SevenNet-0 (machine-learned potential) gives L12 TiCo₃ a lowest ω_opt(Γ) (< 0 if imaginary) of 149.9 cm⁻¹.

PET-MAD-S 1.6+D3(BJ) (machine-learned potential) gives Zn₄SSeTe₂ (Amm2) a lowest ω_opt(Γ) (< 0 if imaginary) of 46.62 cm⁻¹.

DFT (r2SCAN) predicts that CdZn₇S₈ (P3m1) (strained +3.6% in shear between [0001] and [11̄00]) has a lowest ω_opt(Γ) (< 0 if imaginary) of 28.61 cm⁻¹, a one-third of the trace of the high-frequency dielectric tensor of 5.463 and a static refractive index n(0) averaged over directions of 2.337.

PBEsol+D3(BJ) predicts that beta-indium monoselenide has a lowest ω_opt(Γ) (< 0 if imaginary) of 21.79 cm⁻¹.